| Compound | Case | Theory | Remark | Isotropic ¹⁷⁷Hf hyperfine coupling a [MHz] | Axial ¹⁷⁷Hf hyperfine coupling b (A∥ = a + 2b) [MHz] |
|---|---|---|---|---|---|
| baddeleyite-type HfO2 | barium-lithium pair (Ba_Hf–Li_i), charge 0, spin 1/2, about C1 symmetry, nucleus: Hf with 7 O at 1.96 to 2.30 Å, 2.3 Å from the atom with the most spin | DD-PBE0 on HSE06 geometries | this charge is never the stable one; the isotropic part lacks core polarization | -16.1 | -0.66 |